monoclinic scandium sulfide Sc5S2 [C2/c], (11-1) slab
functional: r2SCAN+rVV10
WF: 3.23 eV

orthorhombic holmium osmium telluride Ho5Os2Te2 [Cmcm]
functional: DFT (r2SCAN)
elastic shear modulus: 19 GPa
Young modulus: 47 GPa

CoGa15Si16O48 [P31m]
functional: PBE0
remark: the magnetic order is undecided
total magnetic moment per atom: 0.03 μB per atom

triclinic strontium lanthanum zirconium oxide Sr8LaZr7O24 [P-1], (1-10) slab
functional: DFT (r2SCAN)
surface formation energy: 1.14 J m⁻²